First-principles data

Formula, Case, Method, Remark, Result
Ni at the Σ5 (310)/[001] symmetric tilt GB in body-centred cubic Mo, "most stable interstitial site, solute coverage of 1 atom per 0.78 nm²", r²SCAN, this method missed its lab check, impurity segregation energy with respect to the substitutional position in bulk Mo (negative = attractive) -0.70 eV
F at the coincidence interface of Mo(110) with TiN(001), "one solute atom per 0.84 nm², matched at 12:10 surface cells, rotated by 26.2°, TiN strained by -1.9% and -4.1%", PBEsol, "not checked against measurements; an idealized interface, with no sites tried inside the TiN", "ΔE_seg for the most stable segregation site, bulk Mo substitutional reference (negative = attractive) -3.15 eV"
tantalum at the coincidence-lattice interface of molybdenum (110) with the nitrogen-terminated (0001) face of WC-type TaN, "interfacial solute density of one atom per 1.05 nm², 15:14 surface cells in coincidence at 0.4°, TaN side strained by 1.4% and -0.7%", RPBE, "not checked against measurements; an idealized interface, with no sites tried inside the TaN", "ΔE_seg for the most stable segregation site, bulk Mo substitutional reference (negative = attractive) -0.53 eV"
Ta segregated to the coincidence interface between Mo(110) and Ru(0001), "Γ = 1/1.05 atoms/nm², 15:16 interface supercell, twisted by 24.7°, Ru lattice strained 3% and 0.9%", PBEsol, "not checked against measurements; an idealized interface, with no sites tried inside the Ru", "ΔE_seg for the most stable segregation site, bulk Mo substitutional reference (negative = attractive) -0.10 eV"
Mg at the coincidence interface of Mo(110) with β-Si3N4(0001), "substituting on the most open Mo site, one solute atom per 1.05 nm², matched at 15:2 surface cells, rotated by 19.5°, Si3N4 strained by 3.6% and 1.5%", r²SCAN, "not checked against measurements; an idealized interface, with no sites tried inside the Si3N4", impurity segregation energy with respect to the substitutional position in bulk Mo (negative = attractive) -1.17 eV